Simulation summary

According to M06-HF, GaAl3AsSb3 (R3m) has a theoretical lowest direct band-gap energy E_dir of 4.755 eV.